Calculated properties

Calculations on SiC: 4H-SiC with 3 C and 1 H added, and 1 Si removed, in charge state +1, structure 8e99a0 with r2SCAN yield an energy relative to the starting structure of -11.61 eV.
With PBEsol, we obtain for Si: silicon with 2 P added and 3 Si removed, structure d3fcc7 an energy relative to the starting structure of -0.62 eV.
With PBEsol, we obtain for HfO2: polar orthorhombic HfO2 with 1 La, 1 O and 1 Ta added, and 2 Hf removed, in charge state −2, structure d9c811 an energy relative to the starting structure of 0.01 eV.
Calculations on WS2: monolayer WS2 with 1 S and 3 H added, structure 7e7ae8 with PBEsol yield an energy relative to the starting structure of -2.67 eV.
Calculations on SiO2: α-quartz with 1 N and 2 Si added, and 1 O removed, in charge state −1, structure d25f5e with PBEsol yield an energy relative to the starting structure of -1.69 eV.
With r2SCAN, we obtain for Ge: germanium with 2 O and 1 Si added, structure 3b9005 an energy relative to the starting structure of -2.08 eV.